First-principles data

[r2SCAN] Co2HfSi2 (I4/mmm): basal-plane resistivity due to electron-phonon scattering at 300 K = 18.00 μΩ cm, c-axis ρ_e-ph at 300 K = 7.426 μΩ cm, e-ph coupling constant = 0.221, electron MFP at 300 K = 11.22 nm
[r2SCAN] SrPt2GaAl (I-4m2): basal-plane resistivity due to electron-phonon scattering at 300 K = 10.31 μΩ cm, c-axis ρ_e-ph at 300 K = 23.58 μΩ cm, e-ph coupling constant = 0.400, electron MFP at 300 K = 9.646 nm
[r2SCAN] Zr2SbP (P63/mmc): basal-plane resistivity due to electron-phonon scattering at 300 K = 29.66 μΩ cm, c-axis ρ_e-ph at 300 K = 32.70 μΩ cm, e-ph coupling constant = 0.160, electron MFP at 300 K = 13.90 nm
[r2SCAN] LaPdNiP2 (I-4m2): basal-plane resistivity due to electron-phonon scattering at 300 K = 45.11 μΩ cm, c-axis ρ_e-ph at 300 K = 25.88 μΩ cm, e-ph coupling constant = 0.494, electron MFP at 300 K = 5.113 nm